Computed values

At the PET-MAD-S 1.6 (machine-learned potential) level, ordered Hf₀.₄Zr₀.₆N in R3̄m shows a stiffness matrix element C44 of 171.1 GPa, a Poisson's ratio (Voigt–Reuss–Hill average) of 0.246, a longitudinal acoustic velocity (polycrystalline average) of 6.327 km s⁻¹, a polycrystalline transverse sound velocity of 3.672 km s⁻¹ and a Debye temperature ΘD from the average sound velocity of 530.5 K.
According to MACE-MPA-0 (machine-learned potential), In₃PAsSb in P3m1 has a stiffness matrix element C44 of 16.00 GPa, a Poisson's ratio (Voigt–Reuss–Hill average) of 0.331, a theoretical Vickers hardness (Hv, empirical model) of 2.845 GPa, a longitudinal acoustic velocity (polycrystalline average) of 3.799 km s⁻¹, a polycrystalline transverse sound velocity of 1.911 km s⁻¹ and a Debye temperature ΘD from the average sound velocity of 203.8 K.
According to MACE-MPA-0 (machine-learned potential), Li₂CdTa₂O₇ in I4/mmm has a stiffness matrix element C44 of 57.29 GPa, a Poisson's ratio (Voigt–Reuss–Hill average) of 0.265, a longitudinal acoustic velocity (polycrystalline average) of 5.494 km s⁻¹, a polycrystalline transverse sound velocity of 3.106 km s⁻¹ and a Debye temperature ΘD from the average sound velocity of 446.9 K.
At the PET-OMAD-S (machine-learned potential) level, ordered In₀.₅Ga₀.₅AsN₂ in P3m1 shows a stiffness matrix element C44 of 34.20 GPa and a Poisson's ratio (Voigt–Reuss–Hill average) of 0.441.
According to PET-OMAD-S (machine-learned potential), GaBP₂ in P4̄m2 has a stiffness matrix element C44 of 86.78 GPa, a Poisson's ratio (Voigt–Reuss–Hill average) of 0.244, a theoretical Vickers hardness (Hv, empirical model) of 10.69 GPa, a longitudinal acoustic velocity (polycrystalline average) of 7.381 km s⁻¹, a polycrystalline transverse sound velocity of 4.295 km s⁻¹ and a Debye temperature ΘD from the average sound velocity of 570.0 K.
According to PET-OMat-S (machine-learned potential), B₅As₂Sb₃ in R3m has a stiffness matrix element C44 of 82.30 GPa, a Poisson's ratio (Voigt–Reuss–Hill average) of 0.173, a theoretical Vickers hardness (Hv, empirical model) of 13.40 GPa, a longitudinal acoustic velocity (polycrystalline average) of 6.288 km s⁻¹, a polycrystalline transverse sound velocity of 3.954 km s⁻¹ and a Debye temperature ΘD from the average sound velocity of 507.5 K.
At the SevenNet-l3i5 (machine-learned potential) level, TaSi₇C₄Ge₄ in P3m1 shows a stiffness matrix element C44 of 5.55 GPa.
According to PET-OMat-S (machine-learned potential), TaSiC₂ in P6₃mc has a stiffness matrix element C44 of 44.15 GPa.
According to MACE-MPA-0 (machine-learned potential), BeCdZnSe3 in P3m1 has a stiffness matrix element C44 of 18.18 GPa, a Poisson's ratio (Voigt–Reuss–Hill average) of 0.324, a longitudinal acoustic velocity (polycrystalline average) of 4.137 km s⁻¹, a polycrystalline transverse sound velocity of 2.110 km s⁻¹ and a Debye temperature ΘD from the average sound velocity of 245.6 K.
At the MACE-MPA-0 (machine-learned potential) level, Mg₂Zn₅O₇ in R3m shows a stiffness matrix element C44 of 37.61 GPa, a Poisson's ratio (Voigt–Reuss–Hill average) of 0.344, a longitudinal acoustic velocity (polycrystalline average) of 6.280 km s⁻¹, a polycrystalline transverse sound velocity of 3.065 km s⁻¹ and a Debye temperature ΘD from the average sound velocity of 443.3 K.
According to PET-MAD-S 1.6 (machine-learned potential), Cd₆S₅Se in P3m1 has a stiffness matrix element C44 of 12.58 GPa, a Poisson's ratio (Voigt–Reuss–Hill average) of 0.384, a longitudinal acoustic velocity (polycrystalline average) of 4.007 km s⁻¹, a polycrystalline transverse sound velocity of 1.742 km s⁻¹ and a Debye temperature ΘD from the average sound velocity of 197.9 K.
At the GGA-PBEsol level, ordered InSb₀.₅As₀.₅ in P4̄m2 shows a stiffness matrix element C44 of 29.33 GPa, a Poisson's ratio (Voigt–Reuss–Hill average) of 0.300, a theoretical Vickers hardness (Hv, empirical model) of 3.385 GPa, a longitudinal acoustic velocity (polycrystalline average) of 3.726 km s⁻¹, a polycrystalline transverse sound velocity of 1.993 km s⁻¹ and a Debye temperature ΘD from the average sound velocity of 210.2 K.
According to MACE-MPA-0 (machine-learned potential), MgCdZn2Te4 in P-4m2 has a stiffness matrix element C44 of 20.96 GPa, a Poisson's ratio (Voigt–Reuss–Hill average) of 0.329, a longitudinal acoustic velocity (polycrystalline average) of 3.466 km s⁻¹, a polycrystalline transverse sound velocity of 1.750 km s⁻¹ and a Debye temperature ΘD from the average sound velocity of 182.7 K.
According to PET-OMAD-S (machine-learned potential), In₂Ga₂Al₃As₇ in I4̄m2 has a stiffness matrix element C44 of 40.63 GPa, a Poisson's ratio (Voigt–Reuss–Hill average) of 0.285, a theoretical Vickers hardness (Hv, empirical model) of 4.711 GPa, a longitudinal acoustic velocity (polycrystalline average) of 4.668 km s⁻¹, a polycrystalline transverse sound velocity of 2.560 km s⁻¹ and a Debye temperature ΘD from the average sound velocity of 293.5 K.
According to SevenNet-0 (machine-learned potential), La2CuS4 in I4/mmm has a stiffness matrix element C44 of 22.31 GPa, a Poisson's ratio (Voigt–Reuss–Hill average) of 0.363, a longitudinal acoustic velocity (polycrystalline average) of 4.897 km s⁻¹, a polycrystalline transverse sound velocity of 2.273 km s⁻¹ and a Debye temperature ΘD from the average sound velocity of 272.6 K.
According to SevenNet-l3i5 (machine-learned potential), HfZrNbN₃ in I4mm has a stiffness matrix element C44 of 81.12 GPa, a Poisson's ratio (Voigt–Reuss–Hill average) of 0.326, a longitudinal acoustic velocity (polycrystalline average) of 6.556 km s⁻¹, a polycrystalline transverse sound velocity of 3.329 km s⁻¹ and a Debye temperature ΘD from the average sound velocity of 489.3 K.
At the WC level, platinum in Fm3̄m shows a stiffness matrix element C44 of 84.17 GPa, a Poisson's ratio (Voigt–Reuss–Hill average) of 0.386, a longitudinal acoustic velocity (polycrystalline average) of 4.147 km s⁻¹, a polycrystalline transverse sound velocity of 1.786 km s⁻¹ and a Debye temperature ΘD from the average sound velocity of 242.5 K. Experimentally, Pt (Fm-3m) has a C44 of 76.5 GPa (single crystal, 300 K), a Poisson's ratio of 0.377 (cast), a longitudinal speed of sound of 3.96 km/s (polycrystal, 293 K), a transverse speed of sound of 1730 m/s, or 1.73 km/s (293 K) and a Debye temperature of 229 K (calorimetric, low-temperature limit).
At the rigid-ion Morse (force field) level, zinc tin trioxide in R3̄ (cell parameters taken from ZnGeO₃) shows a stiffness matrix element C44 of 120.8 GPa.
According to PET-OMat-S (machine-learned potential), Hg2SeTe in R3m has a stiffness matrix element C44 of 12.76 GPa, a Poisson's ratio (Voigt–Reuss–Hill average) of 0.325, a longitudinal acoustic velocity (polycrystalline average) of 2.730 km s⁻¹, a polycrystalline transverse sound velocity of 1.391 km s⁻¹ and a Debye temperature ΘD from the average sound velocity of 143.3 K.
According to MACE-MPA-0 (machine-learned potential), Ni₄P₃S₅ in R3 has a stiffness matrix element C44 of 66.99 GPa, a Poisson's ratio (Voigt–Reuss–Hill average) of 0.259, a longitudinal acoustic velocity (polycrystalline average) of 6.316 km s⁻¹, a polycrystalline transverse sound velocity of 3.602 km s⁻¹ and a Debye temperature ΘD from the average sound velocity of 487.6 K.
At the MACE-MPA-0 (machine-learned potential) level, Zn2In2O5 in P63/mmc shows a stiffness matrix element C44 of 44.73 GPa.
At the SevenNet-0 (machine-learned potential) level, NaInF4 in R-3m shows a stiffness matrix element C44 of 28.00 GPa, a Poisson's ratio (Voigt–Reuss–Hill average) of 0.333, a longitudinal acoustic velocity (polycrystalline average) of 4.440 km s⁻¹, a polycrystalline transverse sound velocity of 2.223 km s⁻¹ and a Debye temperature ΘD from the average sound velocity of 312.7 K.
At the SevenNet-0 (machine-learned potential) level, ordered ScIn₀.₅Al₀.₅O₃ in R3 shows a stiffness matrix element C44 of 77.04 GPa, a Poisson's ratio (Voigt–Reuss–Hill average) of 0.310, a longitudinal acoustic velocity (polycrystalline average) of 7.594 km s⁻¹, a polycrystalline transverse sound velocity of 3.981 km s⁻¹ and a Debye temperature ΘD from the average sound velocity of 589.9 K.
At the SevenNet-l3i5 (machine-learned potential) level, RbBiF4 in R-3m shows a stiffness matrix element C44 of 19.23 GPa, a Poisson's ratio (Voigt–Reuss–Hill average) of 0.310, a longitudinal acoustic velocity (polycrystalline average) of 3.506 km s⁻¹, a polycrystalline transverse sound velocity of 1.840 km s⁻¹ and a Debye temperature ΘD from the average sound velocity of 230.1 K.